{"formula": "monoclinic zirconium oxide", "case": "defect pair of a substitutional Cl impurity at the O site and a substitutional F impurity at the O site, charge +1, spin 1/2, on the O site with 3 Zr at a mean 2.09 Å and the O site with 3 Zr at a mean 2.09 Å, about C1 symmetry, nucleus: Cl with 3 Zr at 2.45 to 2.64 Å, 1 F at 2.61 Å and 3 O at 2.69 to 2.79 Å, part of the defect, 2.45 Å from the atom with the most spin", "xc": "DD-PBE0 on HSE06 geometries", "³⁵Cl quadrupole coupling constant [MHz]": 10.3, "net spin within the atom's Voronoi cell [electrons]": 0.022}
{"formula": "Mo(110), with half a layer of O in threefold hollows (2×1)", "case": "band of the in-plane vibration of H bonded to three Mo (the lower in wavenumber of 2 such; 2 modes per cell) at the reacting site after the step H2 → H* + H* (H2 dissociates at a bond to H), 1.1 nm² cell", "xc": "DFT-PBEsol", "remark": "not checked against measurements; the product may have lower forms", "infrared intensity I_⊥ (per cell, field perpendicular to the surface plane) [km/mol]": 0.4}
{"formula": "Si(111)-(2×2) with adatoms, clean", "case": "reaction Si3H8(g) → Si2H5* + SiH3* (dissociative adsorption; Si2H5 goes to the Si adatom and SiH3 to the Si rest atom) at an adatom and the nearest rest atom (bare Si and bare Si), computational cell spanning 1.54 nm^2", "xc": "r²SCAN+rVV10", "zero-point correction to the barrier height measured from the adsorbed reactants [eV]": -0.01, "ΔZPE‡ relative to the separated reactants [eV]": 0.00, "ΔZPE of adsorption prior to reaction [eV]": 0.01, "zero-point energy correction to ΔE_rxn (separated reactants → product) [eV]": 0.05}
{"formula": "dissociation of adsorbed Ta(CH3)3(NH)Cl2 to adsorbed Ta(CH3)2(NH)Cl2 and CH3 on N-terminated ε-TaN(10-11)", "xc": "rev-vdW-DF2", "length of the breaking Ta-C bond in the transition state [Å]": 2.95, "abs(ν_imag) at the TS, rigid slab [cm⁻¹]": 78, "q_Bader(ads) at the TS [e]": -1.55, "ΔE_ZPE‡ for the forward reaction [eV]": -0.02}
{"formula": "HfAu3", "sg": "Pmmn, No. 59", "case": "a < b setting", "xc": "PBEsol + Boltzmann transport", "remark": "the same calculation in r2SCAN missed its lab check", "electrical resistivity due to phonon scattering at 295 K, current along a [μΩ cm]": 19.9, "phonon-limited electrical resistivity along b at 295 K [μΩ cm]": 13.3, "electron-phonon resistivity at 295 K along [001] [μΩ cm]": 32.8, "direction-averaged phonon-limited resistivity at 295 K [μΩ cm]": 19.2}
{"formula": "germanium", "case": "defect pair of Ga at a substitutional site and Ga at a substitutional site, M_tot = 1 μ_B at q = -1, M_tot = 0 μ_B at q = -2", "xc": "HISS", "remark": "the pair isn't bound at some charges; such values missed their lab check", "vertical photoluminescence energy for electron capture at charge -1 [eV]": 0.50, "vertical photoionization energy for hole emission from charge state -1 [eV]": 0.57}
{"formula": "amorphous SiO2 with 1.4 × 10¹⁴ free OH groups/cm²", "case": "etch step (*O)2Si(OH)2 + H2O(g) → (*O)Si(OH)3 + *OH (H2O breaking the Si-O back bond, with a neighbouring group of the surface as the proton's relay; once the site has reacted with 1 H2O), scission of the 1.63 Å bond at the Si with starting Si-O bonds of 1.61, 1.63, 1.63 and 1.64 Å, in-plane cell area 1.45 nm²", "xc": "r²SCAN+rVV10", "remark": "this method missed its lab check on barriers; a higher saddle may lie on the way; one patch of a glass that a learned potential made; one site of one small amorphous model; other bonds change too; the saddle covers only a later part of the step; the surface is metastable, as it has a lower form", "activation energy from the adsorbed state [eV]": 2.15, "transition state energy E_TS referenced to the free reactants [eV]": 1.44}
{"formula": "second intermediate in the aqueous oxidation of the Ge-Ge bond of GeH(OH)2-GeH3 (a cluster model of germanium) by H2O2 with HF", "case": "3 further explicit waters, etchant at 1 mol/L, its parts already together, multistep oxidation; at this point: adduct", "xc": "ωB97M-V/SMD//B3LYP-D4", "Wiberg bond index of the Ge–Ge bond to the leaving group": 0.86, "IAO charge on the central Ge atom [e]": 1.08, "IAO atomic charge on the departing Ge atom [e]": 0.20, "Ge–F Wiberg index for the newly created bond": 0.41}
{"formula": "the aqueous cleavage of the Zr-O bond of Zr(OH)3-OZr(OH)3 (a cluster model of ZrO2) by H3PO4", "case": "4 further explicit waters, etchant at 1 mol/L, a path on which the metal first binds the new group", "xc": "r²SCAN-D4/SMD//B3LYP-D4", "remark": "this method missed its lab check; a lower path may exist; the metal has fewer neighbors than in many solids, so may react far more easily than its film; the metal may hold too few waters; ωB97M-V's barriers on metals are below measured ones; forms with a further bridge, which can be much lower, were left out", "ΔG‡ at 25 °C (maximum rise in G from the reactants or any prior on- or off-path minimum) [kJ/mol]": 55.3, "log10 k (Eyring, per bond, k in s⁻¹, 25 °C, 1 M etchant)": 3.1}
{"formula": "(110)-oriented rock-salt MgO/ZnO superlattice", "case": "alternating 2 and 2 cation planes, zero stress", "xc": "HSE06 on r²SCAN+rVV10 geometries", "remark": "not checked against measurements", "E − [0.5 E(rs-MgO) + 0.5 E(wz-ZnO)] [meV per formula unit]": 128.3}
{"formula": "pristine RuO2(110)", "case": "ordered monolayer of the amine C12H27N (R-NH2 → RNH2*, R = dodecyl), 2-molecule cell, 5.1 molecules/nm²", "xc": "BEEF-vdW on rev-vdW-DF2 geometries", "remark": "not checked against measurements; r2SCAN+rVV10's magnetism here may be an artefact", "work function Φ of the uncoated substrate [eV]": 5.78}
{"formula": "single H trapped at an O vacancy in amorphous In–W–O with an In:W cation ratio of 5:1", "case": "H bound to In/W at 1.83/2.25 Å, q = +1, no O closer to H than the one at 2.55 Å", "xc": "DFT-r2SCAN", "remark": "a learned potential made the glass; this method's wavenumbers just missed their lab check", "maximum harmonic vibrational wavenumber of H [cm⁻¹]": 1434, "Bader net charge on hydrogen [e]": -0.45}
{"formula": "CH3CH(CH3)OH* → CH3CH(CH3)O* + H* on Ir(111) precovered with 7.8 CO/nm²", "case": "periodic surface cell of 1.03 square nanometres", "xc": "r²SCAN+rVV10//rev-vdW-DF2", "remark": "the same calculation in rev-vdW-DF2 missed its lab check on clean surfaces' barriers; the layer rearranges into a higher form than its reference, and a lower one may exist", "activation barrier relative to the adsorbed reactant [eV]": 0.82, "ΔΔE_TS (covered − clean, each vs. gas phase) [eV]": 0.37}
{"formula": "amorphous Ga-Zn oxide (Ga:Zn = 5:1)", "case": "10 non-hydroxyl O atoms (those within 4 Å of the defect) at interstitial H (charge -1; as a hydroxyl; nearest metals Ga at 2.4 Å, Ga at 2.5 Å, Ga at 2.5 Å, Ga at 2.7 Å and Ga at 2.9 Å)", "xc": "DFT-r2SCAN", "remark": "not checked against measurements; a learned potential made the glass; metals trap two of the electrons; includes a lasting rearrangement of the glass; without the cell's charged background, about 0.2 eV higher per unit of positive charge", "initial-state contribution to the mean oxygen 1s binding-energy shift from the same atoms in the absence of the defect [eV]": -0.09}
{"formula": "amorphous InGaZnO4 with a surface OH density of 6.9 nm⁻²", "case": "gain peak (mostly the O-H stretch of OH bonded to Ga and In) in the infrared difference spectrum (after less before, reacting groups only, field normal to the surface, 20 cm-1 line width) of the step O-H* + O-AlCl2* → (O)2AlCl* + HCl (earlier: AlCl3 monomer binds at O-H and loses Cl as HCl), slab model with a cell area of 1.2 nm²", "xc": "r²SCAN+rVV10", "remark": "such values missed their lab check in r2SCAN+rVV10; one small patch, and a learned potential made the glass; other bonds also changed, which the equation doesn't show; the product may have lower forms", "ω_harm [cm⁻¹]": 3802}
{"formula": "tetragonal rutile stannic oxide", "case": "substitutional Co impurity at the Sn site, μ_tot(q = 0) = 3 μB, μ_tot(q = -1) = 4 μB, q = 0 in a metastable atomic configuration", "xc": "DD-r²SCAN", "remark": "such barriers missed their lab check, and real ones can be far lower", "classical electron capture barrier at charge 0 from the configuration coordinate diagram [eV]": 0.84, "electron capture barrier from Marcus theory (initial charge state 0) [eV]": 1.51, "Marcus barrier height for hole trapping at the defect with charge -1 [eV]": 0.01}
{"formula": "interstitial Ge in amorphous Ta2O5", "case": "defect charge +4, ensemble average over cells", "xc": "PBEsol on r²SCAN geometries", "remark": "not checked against measurements; a learned potential made the glass; a lower path may be missing", "E_m for migration 10 Å away from the lowest-energy site [eV]": 2.57}
{"formula": "HfO2", "sg": "Pca21", "case": "C on O's site, on the O site with 4 Hf neighbours at a mean 2.18 Å, net spin 0 μB at charge +4 and 1 μB at charge +3, in a metastable form at charge +3", "xc": "DD-r²SCAN", "remark": "it has rearranged away from the named sites; from an extrapolated curve; such barriers missed their lab check, and real ones can be far lower", "classical electron capture barrier at charge +4 from the configuration coordinate diagram [eV]": 0.17}
{"formula": "the reaction Si3H8* → SiH3SiH2SiH2* + H* on Si-terminated PtSi(011) (axes b < a < c) precovered with 15.8 Si per nm²", "case": "1.58 nm² cell", "xc": "RPBE//rev-vdW-DF2", "remark": "not checked against measurements; the surface itself rearranges; the layer rearranges into a lower form than its reference; an adsorbed state may be short-lived; the search may have missed a lower arrangement of the layer", "reaction energy at infinite separation of the adsorbed species [eV]": -1.19}
{"formula": "the reaction H2* → 2 H* on Al-terminated θ-CuAl2(001) precovered with 7.5 I per nm²", "case": "1.46 nm² cell", "xc": "rev-vdW-DF2", "remark": "the surface itself rearranges; the layer rearranges into a higher form than its reference, and a lower one may exist; may include a further rebuilding of the surface", "H–H separation in the transition state of the bond undergoing scission [Å]": 1.16, "abs(ν_imag) at the TS, rigid slab [cm⁻¹]": 1088, "q_Bader(ads) at the TS [e]": -0.60, "ΔE_ZPE‡ for the forward reaction [eV]": -0.02}
{"formula": "amorphous mixed oxide of indium, gallium and zinc in the atomic proportions 2:1:3", "case": "O atom (neighbours Zn at 1.87 Å (which has 3 O), In at 2.17 Å (6 O), In at 2.20 Å (5 O), In at 2.25 Å (5 O); 2.56 Å from the defect) at an O vacancy (charge +2; the missing O was bonded to 2 In, 1 Ga and 1 Zn; nearest metals In at 2.4 Å, In at 2.5 Å, Zn at 2.6 Å, Ga at 2.8 Å and Zn at 2.9 Å), broadened by 1 eV, energy scale aligned to the experimental peak of ZnO", "xc": "r²SCAN with half a core hole", "remark": "not checked against measurements; a learned potential made the glass", "O K-edge XANES peak height (absolute cross section, peak 1 of 4) [Mb]": 1.34, "peak absorption cross section at the oxygen K edge (2nd peak out of 4) [Mb]": 0.83, "oxygen K-edge X-ray absorption cross section at peak 3 of 4 [Mb]": 0.64, "absolute height of the 4th of 4 oxygen K-edge XAS peaks [Mb]": 0.54}
{"formula": "H diffusion along the coincidence interface of Rh(111) with N-terminated wurtzite AlN(000-1)", "case": "matched at 4:3 surface cells, rotated by 30°, AlN strained by -0.1% and -0.1%", "xc": "DFT-r2SCAN", "remark": "this method missed its lab check; an idealized interface", "segregation energy relative to the most stable site in bulk Rh (negative = favourable) [eV]": -0.09}
{"formula": "bare rutile TiO2(110)", "case": "ordered monolayer of the alcohol C4H10O (R-OH → RO* + H*, R = butyl, H* on a surface anion), 2.61 molecules per nm², 1 per cell", "xc": "rev-vdW-DF2", "remark": "this kind of calculation missed its lab check; sensitive to the slab's thickness; such tilts were far too large", "polar angle of the tail axis measured from the substrate normal [degrees]": 79}
{"formula": "the product complex of the gas-phase silylation Mo(CH2CHCH2)Cp(CO)2 + SiHCl3 → Mo(SiCl3)Cp(CO)2 + CH3CHCH2", "case": "singlet", "xc": "ωB97M-V//ωB97X-D3(BJ)", "remark": "not checked against measurements", "enthalpy relative to the separated reactants at 298 K [kJ/mol]": -57.2}